HfZrS2Se2 [Cm] by optB88-vdW (remark: without LO-TO splitting) => highest-frequency Γ mode without LO–TO splitting 305 1/cm
Sr2ScNbO6 [R-3] by DFT-HSE06 => lowest Γ-point phonon frequency excluding acoustic modes (imaginary reported as negative) -25.92 1/cm
Mg2HgZn2Te5 [R3m], at 0.5 GPa by DFT-r2SCAN => cell volume per atom 31.6 A^3/atom
In2Al2PSbAs2 [Pm] by MACE-MPA-0 (machine-learned potential) => aggregate compressional wave velocity VP 4.615 km/s, transverse acoustic velocity vT in polycrystalline form 2.420 km/s, θD from the mean sound velocity 268.9 K